Computed values

ordered In0.25Ga0.5Al0.25As0.25Sb0.75 (space group Cm) by PBEsol+D3(BJ) (remark: doubtful: it includes the strain energy of another functional's geometry) -> energy relative to the composition-weighted average of Ga3AlAsSb3 and In3AlAsSb3 in their Cm forms -10.62 meV per atom
wolframite-type NiMoO4 (space group P2/c), -3% biaxial strain in the (001) plane by PBEsol (remark: not the ground state) -> lowest zone-center optical phonon frequency (negative if imaginary) 109.7 cm-1
Ti2AgCu (space group P4mm) by PET-MAD-S 1.6 (machine-learned potential) -> lowest zone-center optical phonon frequency (negative if imaginary) 145.6 cm-1
BaZn2Al3 (space group P6/mmm) by LDA -> N(E) within ~0.2 eV of EF 0.431 states/eV per atom
magnesite (MgCO3) (space group R-3c) by PBEsol -> length of lattice vector a 4.648 angstrom, lattice parameter c 14.88 angstrom, density ρ 3.016 g cm⁻³, average nearest-neighbor distance 1.454 angstrom, shortest O nearest-neighbour distance 1.293 angstrom, first-shell O bond distance (max.) 1.293 angstrom; vs expt.: a = 4.635, c = 15.034 Å (magnesite, 298 K, X-ray powder diffraction), density 3 g/cm³ (magnesite, 288 to 293 K)
Zr5Li (space group P4/mmm) by HSE06 -> N(E) within ~0.2 eV of EF 0.909 states/eV per atom
ordered SrNiSi2.5Ge0.5 (space group Amm2) by HSE12s -> computed E_gap 0.00 eV
Sr2RuGa (space group R3m), +0.75% biaxial strain in the (0001) plane by HSE06 -> N(E) within ~0.2 eV of EF 0.620 states/eV per atom, average Fermi velocity 4.942 10⁵ m/s, elastic strain energy 1.500 meV per atom, mean biaxial stress (tension positive) 0.821 GPa
ordered K0.6Li0.4I (space group Imm2) by r2SCAN (remark: without LO-TO splitting) -> highest optical phonon frequency at Γ 333 cm-1
MnAlIn (space group Imma) by HSE03 (remark: not the ground state) -> V/N 21.1 Å³ per atom
Al5P2As3 (space group Imm2) by r²SCAN+D3(BJ) (remark: doubtful: it includes the strain energy of another functional's geometry) -> ΔHf -0.65 eV per atom
Ga6P2As3Sb (space group P-4m2), +2% biaxial strain in the (001) plane by PBEsol (remark: without LO-TO splitting) -> highest optical phonon frequency at Γ 339 cm-1